RbLiCl2 (space group Cmcm, #63) | HSE06 | calculated bandgap energy: 6.55 eV